Task: estimate the r²SCAN result for Nb3Os [Fm-3m].
Answer: mass per unit volume 11.65 g cm⁻³, decomposition energy ΔEd (compound minus competing phases) 17 meV/atom, atomisation energy per atom 7.15 eV per atom and DOS at the Fermi level 0.46 per eV per atom
In experiments on Nb3Os (Pm-3n), the density is 11.59 g/cm³.

Task: estimate the r²SCAN+rVV10 result for K2Zn3O4 [No. 15].
Answer: mass per unit volume 4.39 g cm⁻³, decomposition energy ΔEd (compound minus competing phases) -14 meV/atom and atomisation energy per atom 3.65 eV per atom